According to DFT-r2SCAN, a neutral tungsten vacancy in Ta3W2Mo4 (space group P-3m1, No. 164) (36-atom supercell) (remark: doubtful: the result may have an error that comes from the set-up or the analysis) has a mean radial shift ⟨Δr⟩ of the defect's first neighbours (negative if inward) of -0.007 angstrom. According to DFT-r2SCAN, a neutral Sc vacancy (site 3 of 3) in Sc5InN6 (space group Pmmm) (24-atom cell) has a mean radial shift ⟨Δr⟩ of the defect's first neighbours (negative if inward) of 0.154 angstrom and a maximum displacement of a host atom from its unrelaxed position of 0.162 angstrom. According to DFT-r2SCAN, a neutral niobium vacancy in Nb2VO6 (space group P4_2/mnm, No. 136) (36-atom supercell) (remark: not the ground state) has a mean radial shift ⟨Δr⟩ of the defect's first neighbours (negative if inward) of 0.229 angstrom and a maximum displacement of a host atom from its unrelaxed position of 0.341 angstrom. At the DFT-PBEsol level, a neutral Rb vacancy (site 1 of 2) in Rb4Zn2PbSn (space group Amm2) (32-atom cell) shows a mean radial shift ⟨Δr⟩ of the defect's first neighbours (negative if inward) of -0.054 angstrom and a maximum displacement of a host atom from its unrelaxed position of 0.840 angstrom. According to DFT-r2SCAN, a neutral germanium vacancy in Na2CdGeO4 (space group I-4, No. 82) (40-atom supercell) has a mean radial shift ⟨Δr⟩ of the defect's first neighbours (negative if inward) of -0.295 angstrom and a maximum displacement of a host atom from its unrelaxed position of 0.852 angstrom. At the DFT-HSE06 level, a neutral phosphorus vacancy (site 2 of 4) in GaAl5P6 (space group R3, No. 146) (48-atom supercell) shows a mean radial shift ⟨Δr⟩ of the defect's first neighbours (negative if inward) of -0.186 angstrom and a maximum displacement of a host atom from its unrelaxed position of 0.260 angstrom. According to DFT-r2SCAN, a neutral germanium vacancy in Ta2Mn3Ge (space group R-3m, No. 166) (24-atom supercell) has a mean radial shift ⟨Δr⟩ of the defect's first neighbours (negative if inward) of -0.138 angstrom and a maximum displacement of a host atom from its unrelaxed position of 0.165 angstrom. At the DFT-r2SCAN level, a neutral zirconium vacancy (site 1 of 2) in Zr2TiGeO8 (space group Imm2, No. 44) (36-atom supercell) shows a mean radial shift ⟨Δr⟩ of the defect's first neighbours (negative if inward) of 0.102 angstrom and a maximum displacement of a host atom from its unrelaxed position of 0.422 angstrom. At the DFT-PBEsol level, a neutral Te-on-Ga antisite (next to 3 Se and 1 Te) in Ga2Se2Te (space group Cc) (40-atom cell) shows a mean radial shift ⟨Δr⟩ of the defect's first neighbours (negative if inward) of 0.286 angstrom and a maximum displacement of a host atom from its unrelaxed position of 0.574 angstrom. At the DFT-r2SCAN level, a neutral zinc-on-platinum antisite in SrMgPt2Zn (space group I-4m2, No. 119) (25-atom supercell) shows a mean radial shift ⟨Δr⟩ of the defect's first neighbours (negative if inward) of 0.018 angstrom and a maximum displacement of a host atom from its unrelaxed position of 0.057 angstrom. At the DFT-r2SCAN level, a neutral gallium vacancy (next to 4 N) in InGa2N2As (space group Imm2, No. 44) (30-atom supercell) shows a mean radial shift ⟨Δr⟩ of the defect's first neighbours (negative if inward) of 0.291 angstrom and a maximum displacement of a host atom from its unrelaxed position of 1.265 angstrom. At the DFT-HSE06 level, a neutral tellurium-on-lead antisite (site 4 of 4) in Pb8STe7 (space group P-1, No. 2) (32-atom supercell) shows a mean radial shift ⟨Δr⟩ of the defect's first neighbours (negative if inward) of 0.069 angstrom and a maximum displacement of a host atom from its unrelaxed position of 0.530 angstrom. According to DFT-r2SCAN, a neutral C vacancy (site 3 of 3) in TaNbCN (space group P3m1) (48-atom cell) has a mean radial shift ⟨Δr⟩ of the defect's first neighbours (negative if inward) of 0.023 angstrom and a maximum displacement of a host atom from its unrelaxed position of 0.076 angstrom. According to DFT-r2SCAN, a neutral carbon vacancy (site 3 of 4) in Zr3Ta5C8 (space group C2/m, No. 12) (48-atom supercell) has a mean radial shift ⟨Δr⟩ of the defect's first neighbours (negative if inward) of 0.112 angstrom and a maximum displacement of a host atom from its unrelaxed position of 0.150 angstrom. According to DFT-r2SCAN, a neutral nickel-on-cobalt antisite (6-fold site) in inverse spinel NiCo2O4 (space group Imma, No. 74) (28-atom supercell) (remark: doubtful) has a mean radial shift ⟨Δr⟩ of the defect's first neighbours (negative if inward) of 0.044 angstrom and a maximum displacement of a host atom from its unrelaxed position of 0.049 angstrom. At the DFT-r2SCAN level, a neutral iron vacancy in Fe2CoGa (space group P4/mmm, No. 123) (32-atom supercell) shows a mean radial shift ⟨Δr⟩ of the defect's first neighbours (negative if inward) of -0.022 angstrom and a maximum displacement of a host atom from its unrelaxed position of 0.079 angstrom.